DFT results

At the r2SCAN meta-GGA level, the (101̄3) surface of Ca₂YSe₃ (P3̄m1) shows a surface formation energy of 0.65 J/m^2.
According to r2SCAN meta-GGA, the (311̄) surface of Sc₃Se₃S (Cm) has a surface formation energy of 0.49 J/m^2.
At the r2SCAN+rVV10 level, the (120) surface of wurtzite-stannite Cu₂CdSiSe₄ shows a surface formation energy of 0.37 J/m^2.
At the r2SCAN+rVV10 level, the (221̄) surface of In₅As₃Se₃ (Cm) shows a surface formation energy of 0.68 J/m^2.
According to r2SCAN meta-GGA, the (010) surface of Fe₃Pd₅ (Cmmm) has a surface formation energy of 1.85 J/m^2.
At the r2SCAN meta-GGA level, the (10-13) surface of Dy2NiAs2 (P63/mmc) (no spin) shows a surface formation energy of 1.31 J/m^2.
At the r2SCAN meta-GGA level, the (111) surface of CuPtO₂ (Pmna) shows a surface formation energy of 1.23 J/m^2.
According to r2SCAN meta-GGA, the (221) surface of YPd4As2 (P42/mnm) has a surface formation energy of 1.15 J/m^2.
According to r2SCAN meta-GGA, the (210) surface of W₂OsB₂ (Pnnm) has a surface formation energy of 2.95 J/m^2.
According to r2SCAN+rVV10, the (123) surface of Fe5Al6 (Immm) has a surface formation energy of 1.89 J/m^2.
According to r2SCAN meta-GGA, the (118) surface of Sc4OsPt3 (P4/mmm) has a surface formation energy of 1.76 J/m^2.
According to r2SCAN meta-GGA, the (310) surface of Cd₂BeTe₃ (Cmc2₁) has a surface formation energy of 0.27 J/m^2.
At the r2SCAN meta-GGA level, the (111) surface of Ti₃Co₅ (Cmmm) shows a surface formation energy of 2.64 J/m^2.
At the r2SCAN meta-GGA level, the (011̄5) surface of Ti₃C₂ (R3̄m) shows a surface formation energy of 2.08 J/m^2.
At the r2SCAN meta-GGA level, the (102) surface of Al₂SiS (I4̄2d) shows a surface formation energy of 0.88 J/m^2.
At the r2SCAN meta-GGA level, the (21-30) surface of Fe3Ni (P63/mmc) shows a surface formation energy of 2.23 J/m^2.